Computed values

gaseous MoCp2F2, name: bis(cyclopentadienyl)difluoromolybdenum | binary-encounter-Bethe (BEB) theory on Hartree-Fock orbitals with an ωB97M-V threshold (remark: not checked against measurements; Hartree-Fock's electronic state may differ from DFT's) | maximum total EI cross section: 27.2 Å² | electron energy at which the ionization cross section peaks: 82 eV
monoclinic ZrO2, Vac_Zr center, net spin moment: 0 μB for charge 0, 1 μB for charge -1 | r²SCAN (remark: a lower electronic state was found; such values missed their lab check) | Franck–Condon relaxation energy in charge state 0 after a vertical transition from charge state -1: 1.58 eV